DFT results

Compound & System & Theory & Remark & Nonradiative hole capture barrier in the Marcus approximation, charge state +1 before capture [eV] \\
\hline
monoclinic gallium oxide & complex formed by a Ga vacancy and Hf substituting for Ga, 4-fold O-coordinated Ga site (mean distance 1.84 Å) and 4-fold O-coordinated Ga site (mean distance 1.84 Å), total magnetic moment 2 μB for q = +2 and 1 μB for q = +1 & HISS & one charge is never the lowest (negative U); the pair isn't bound at some charges; the carrier changes its orbital on the way; one vibration describes it poorly; the host also self-traps holes; such barriers missed their lab check, and real ones can be far lower & 0.02 \\